Compound; Space group; Method; Result
tetragonal Cu5Co3; P4/mmm; r²SCAN; "shear modulus μ 73 GPa; Young's modulus 192 GPa"
orthorhombic CuLi5O3; Cccm; r²SCAN; theoretical bandgap energy 2.3 eV